compound & space group & system & method & remark & result \\
\hline
sandwich of non-crystalline SiO2 between molybdenum (110) slabs enriched in oxygen by 1.8 atoms per nm² & - & O atom (bonded to 2 Si at 1.62 Å and 1 La at 2.91 Å; bonded to the added La; 3.8 Å into the amorphous SiO2 from the electrode's outer plane) at La on Mo's site (1.6 Å into the amorphous SiO2 from the electrode's outer plane) in a stack & LAK ΔSCF on r2SCAN geometries & atoms' shifts narrowly missed their lab check; one small model of the interface; the stack has a lower, rebuilt form; includes a wider rearrangement of the stack; atoms move off their sites; the shift's zero is unsure by a few tenths of an eV & O 1s core-level shift relative to the mean binding energy 3 to 5.5 Å from the metal in defect-free amorphous SiO2 0.70 eV \\
Al2O3/4H-SiC(0001) & - & O atom (bonded to 3 Al at 1.80 to 1.87 Å; 2.6 Å from the defect's centre; 2.8 Å into the amorphous Al2O3 from the interface at the Si face (0001) of 4H-SiC) at interstitial H (charge -1; 2.8 Å into the amorphous Al2O3 from the interface at the Si face (0001) of 4H-SiC) in a stack & PBEsol ΔSCF on HSE06 geometries & atoms' shifts narrowly missed their lab check; one small model of the interface; includes a wider rearrangement of the stack; atoms move off their sites & O 1s chemical shift relative to the same atom in the absence of the defect -1.32 eV; contribution of initial-state effects to the oxygen 1s XPS shift compared with the same atom without the defect -1.43 eV; final-state relaxation contribution to the O 1s BE shift vs. the same atom with no defect 0.11 eV \\
HfO2/SiO2 bilayer on (110) silicon & - & O atom (bonded to 4 Hf at 2.11 to 2.66 Å; 2.2 Å from the defect's centre; 1.7 Å into the amorphous HfO2 from the SiO2/HfO2 interface nearest the channel's upper face) at an O vacancy (charge +2; 3.5 Å into the amorphous HfO2 from the SiO2/HfO2 interface nearest the channel's upper face) in a stack & r2SCAN ΔSCF on HSE06 geometries & atoms' shifts narrowly missed their lab check; one small model of the interface; includes a wider rearrangement of the stack; atoms move off their sites; the defect has rebonded away from its first site; a final state kept from drawing electrons into an empty level & O 1s chemical shift relative to the same atom in the absence of the defect 0.35 eV \\
bare (110)-oriented tungsten surface & - & O atom (bonded to C and Si) of intact adsorbed Si(OEt)4, areal coverage of 0.88 per square nanometer & PBEsol ΔSCF on r2SCAN+rVV10 geometries & not checked against measurements; partly dissociated, with a bond stretched by over 18%; at best metastable, as a reacted form is lower; the hole is probably overscreened in this small cell & core-level O 1s binding-energy shift (relative to O bonded to C and Si in gaseous Si(OEt)4, after adding the adsorbate-free surface's work function) -0.40 eV \\
amorphous In-Ga-Zn oxide (In:Ga:Zn = 4:1:1) & - & O atom (of a hydroxyl; neighbours In at 2.09 Å (which has 5 O), In at 2.28 Å (6 O), In at 2.41 Å (6 O); H at 0.972 Å; 0.97 Å from the defect) at interstitial H (charge +1; as a hydroxyl; nearest metals In at 2.5 Å, In at 2.5 Å, In at 2.8 Å, In at 3.0 Å and In at 3.3 Å) & r2SCAN ΔSCF & a learned potential made the glass; without the cell's charged background, about 0.2 eV higher per unit of positive charge & oxygen 1s core-level binding energy minus its mean value in the film without defects 1.67 eV \\
amorphous In-Ga-Zn-O (In:Ga:Zn = 2:1:2) & - & O atom (of those within 4 Å) whose 1s level changes most at an O vacancy holding one H (charge +1) & r2SCAN ΔSCF & not checked against measurements; a learned potential made the glass; without the cell's charged background, about 0.2 eV higher per unit of positive charge; some sites include a lasting rearrangement of the glass & site-averaged O 1s CLS (21 sites, site BE minus mean O BE in the defect-free film) 0.11 eV; O 1s core-level shift (CLS) from the mean O 1s BE of the defect-free film, minimum across 21 sites -0.48 eV; O 1s BE shift vs. the defect-free film's O mean (highest of 21 sites) 0.88 eV \\
ordered Hf0.5Zr0.5O2 & Pc & Sr_Hf–H_i complex, polar orthorhombic phase, Hf and Zr in alternate (001) planes, charge -1, atom: O with 1 Zr at 1.99 Å, 1 Hf at 2.02 Å and 1 Sr at 2.26 Å, 2.3 Å from the defect & PBEsol ΔSCF on r2SCAN geometries & such values missed their lab check & oxygen 1s core-electron binding energy minus its value at the same site in the defect-free lattice -0.60 eV; O 1s core-level binding energy shift relative to the average over O sites in the perfect crystal -0.83 eV \\
amorphous indium zinc oxide with an atomic In:Zn ratio of 5:1 & - & O atom (of a hydroxyl; neighbours In at 2.11 Å (which has 6 O), In at 2.25 Å (5 O), In at 2.26 Å (6 O); H at 0.982 Å; 0.98 Å from the defect) at interstitial H (charge -1; as a hydroxyl; nearest metals Zn at 2.2 Å, In at 2.3 Å, In at 2.6 Å, In at 2.8 Å and In at 3.4 Å) & r2SCAN ΔSCF & a learned potential made the glass; it may ionize in a larger cell; metals trap two of the electrons, and in HSE06 such forms are almost never as stable as charge +1; without the cell's charged background, about 0.2 eV higher per unit of positive charge & oxygen 1s core-level binding energy minus its mean value in the film without defects 1.41 eV \\
(101)-oriented α-cristobalite SiO2 with a single-silanol surface concentration of 4.9 × 10¹⁴ cm⁻² & - & O atom (in C4FeO4; bonded to C; O-C 1.15 Å; one of 2 alike) of the adsorbed product of the step Fe(CO)5 → Fe(CO)4* + CO, areal coverage of 0.61 per square nanometer & HSE06 ΔSCF on r2SCAN+rVV10 geometries & not checked against measurements; the product may have lower forms; less sure, as electrons probably drifted into a level that the hole pulls down & core-level O 1s binding-energy shift relative to O bonded to C in gaseous Fe(CO)5, a mean over 5 such atoms -1.51 eV \\
amorphous gallium zinc oxide with an atomic Ga:Zn ratio of 2:1 & - & O atom (neighbours Ga at 1.89 Å (which has 4 O), Zn at 1.91 Å (3 O), Ga at 2.03 Å (3 O); 2.69 Å from the defect) at an O vacancy (charge 0; the missing O was bonded to 2 Ga and 1 Zn; nearest metals Ga at 1.5 Å, Ga at 1.7 Å, Zn at 2.6 Å, Zn at 3.2 Å and Ga at 3.6 Å) & r2SCAN ΔSCF & not checked against measurements; a learned potential made the glass & oxygen 1s core-level binding energy minus its mean value in the film without defects 0.25 eV \\
amorphous indium zinc oxide with an atomic In:Zn ratio of 2:1 & - & O atom (neighbours Zn at 1.96 Å (which has 4 O), Zn at 2.00 Å (5 O), In at 2.14 Å (4 O), In at 2.42 Å (6 O)), melt-quench model no. 7, without defects & r2SCAN ΔSCF & not checked against measurements; a learned potential made the glass & oxygen 1s core-level binding energy minus its mean value in the film without defects 0.02 eV \\
aminated m-HfO2(001) with 3.8 bridging NH2/nm² and 3.8 bridging OH/nm² & - & O atom (in ClMoO2; bonded to Mo, and to Hf of the surface) of the adsorbed product of the step N-H* + MoO2Cl2 → N-MoO2Cl* + HCl, areal coverage of 0.95 per square nanometer & r2SCAN ΔSCF on r2SCAN+rVV10 geometries & its lab check passed, but had no case like this; the surface is metastable, as it has a lower form; the product may have lower forms & ΔEB(O 1s) relative to the substrate line 0.13 eV; O 1s final-state shift vs. the substrate line -0.29 eV \\